amorphous SiO2 slab with an areal density of 4.1 OH per nm², etch step (*O)3Si(OH) + H2O(g) → (*O)2Si(OH)2 + *OH (H2O breaking the Si-O back bond), starting geometry around one Si atom: Si-O bonds of 1.59, 1.61, 1.64 and 1.65 Å, in a cell of 1.45 nm² / r2SCAN+rVV10 (remark: this method missed its lab check on barriers; a higher saddle may lie on the way; one patch of a glass that a learned potential made; one site of one small amorphous model; the surface is metastable, as it has a lower form) / activation barrier (from the adsorbed state) 1.60 eV / transition-state energy (relative to the separated reactants) 0.85 eV / reverse barrier 1.97 eV
2×1-reconstructed Si(100) with NH2 and H sharing each dimer and no alternation of the NH2 side along the row, reaction N-H* + SiH2Cl2 → N-SiH2Cl* + HCl (first ligand exchange), 1.18 nm² surface cell / ωB97M-V//r2SCAN+rVV10 with a CCSD(T) cluster correction (remark: r2SCAN+rVV10 missed its lab check on barriers; a barrierless path may exist; a lower path may exist; the saddle covers only part of the step) / activation barrier (from an intermediate) 0.24 eV / transition-state energy (relative to the separated reactants) -0.17 eV / overall barrier (largest rise from any state to a later one, desorption included) 0.43 eV